We ran CCSD(T)//ωB97X-D3(BJ) on the gas-phase dissociative ionization e⁻ + ZnEt(SH) → Zn(SH)⁺ + C2H5 + 2 e⁻ (remark: not checked against measurements) and found that its thermochemical threshold at 0 K is 11.13 eV.